Calculated properties

## Hf-doped SrZrO3 perovskite (2 Hf replacing Zr per 8 f.u.), single quasirandom supercell with P21/m symmetry at zero stress
r²SCAN+rVV10 results
remark: not checked against measurements
effective coordination number of Hf: 6
largest displacement of Hf from its ideal site: 0.00 Å
mean bond length of Zr: 2.096 Å
shortest bond of Zr: 2.091 Å
effective coordination number of Zr: 6
largest displacement of Zr from its ideal site: 0.00 Å

## m-HfO2 (P21/c) with 3.12% S on the anion sublattice, no applied stress or strain, modeled with a Hf32O62S2 cell
r²SCAN+rVV10 results
effective coordination number of Hf: 6.7
mean bond length of Hf: 2.136 Å
effective coordination number of O: 3.4
mean bond length of O: 2.133 Å
effective coordination number of S: 3.5
mean bond length of S: 2.496 Å

## non-polar orthorhombic (Pbcn) HfO2 with S on 1.56% of the anion sites, no applied stress or strain, modeled with a Hf32O63S cell
r²SCAN+rVV10 results
effective coordination number of Hf: 5.8
mean bond length of Hf: 2.085 Å
effective coordination number of O: 2.9
mean bond length of O: 2.083 Å
effective coordination number of S: 3.7
mean bond length of S: 2.483 Å

## Hf-doped SrZrO3 perovskite (6 Hf replacing Zr per 8 f.u.), single quasirandom supercell with P21/m symmetry at zero stress
r²SCAN+rVV10 results
remark: not checked against measurements
effective coordination number of Hf: 6
largest displacement of Hf from its ideal site: 0.00 Å
mean bond length of Zr: 2.092 Å
shortest bond of Zr: 2.088 Å
effective coordination number of Zr: 6
largest displacement of Zr from its ideal site: 0.00 Å